Calculated properties

At the r²SCAN level, InRhLa(11-21) (P-62m, #189) (RhIn-terminated, with La beneath) shows a work function of 3.75 eV.
At the r²SCAN level, SnLa3O2(110) (I4/mmm, #139) (terminated by half a layer of La, with LaSnO2 beneath) shows a work function of 2.04 eV.
According to r²SCAN+rVV10, the (101) surface of Cs2PdI2Br4 (I4/mmm) (ending in half a plane of I over Cs) has a work function of 5.44 eV.
At the r²SCAN level, the (101) surface of EuRu2Ge2 (I4/mmm) (ending in half a plane of Eu over Ru) shows a work function of 3.45 eV.
At the r²SCAN level, Ga12FeTb4(110) (Im-3m, #229) (terminated by half a layer of Ga, with 2 Ga and Tb2FeGa2 beneath) shows a work function of 4.20 eV.
According to r²SCAN, MnP-type platinum monogermanide(011) (Ge-terminated, with Pt beneath) has a work function of 4.80 eV.
According to r²SCAN, GaZn2PtSc4(10-11) (R-3m, #166) (Ga-terminated, with Sc beneath) has a work function of 3.90 eV.
At the r²SCAN level, omega-hafnium metal(10-10) (Hf-terminated, with Hf beneath) shows a work function of 3.32 eV. As measured, Hf (P63/mmc) has a work function of 3.9 eV (commercially pure, 0.2-3% Zr).
At the r²SCAN level, the (101) surface of PuIr2Si2 (P4/nmm) (ending in half a plane of Pu over IrSi) shows a work function of 3.60 eV.
At the r²SCAN level, GaCu2RuSc4(10-11) (R-3m, #166) (Sc-terminated, with Cu, Sc and Ru beneath) shows a work function of 3.18 eV.
According to r²SCAN, Ga4YLi(10-11) (P-6m2, #187) (Ga-terminated, with YGa beneath) has a work function of 3.92 eV.
According to r²SCAN, the (110) surface of La4CoSnBi (Cmcm) (ending in Sn over La) has a work function of 3.10 eV.
According to r²SCAN, Ir4WTa3(112) (Pmmm, #47) (Ir4WTa3-terminated, with Ir4WTa3 beneath) has a work function of 4.73 eV.
At the r²SCAN level, the (100) surface of CuAl (C2/m) (ending in Cu over Al) shows a work function of 4.53 eV.
According to r²SCAN, SnCaSrN(150) (Cmcm, #63) (Sn-terminated, with SrCa beneath) has a work function of 2.85 eV.
According to r²SCAN, the (100) surface of BaMg3Ge2 (C2/m) (ending in Mg over Ge and BaMg) has a work function of 2.99 eV.